With rVV10, we obtain for a 2D sheet of SrCaI4 (No. 10) (layer count 2) a cleavage energy of 0.23 J/m2. Calculations on a 2D sheet of Hf3TiSe8 (No. 10) (layer count 2) with r2SCAN+D3(BJ) yield a cleavage energy of 0.37 J/m2. Calculations on a 2D sheet of HfPt2S2Se4 (No. 12) (layer count 2) with HSE06+D3 yield a cleavage energy of 0.31 J/m2. Calculations on a 2D sheet of TlAu3O6 (No. 12) (1L nanosheet) with r2SCAN+rVV10 yield a cleavage energy of 0.58 J/m2.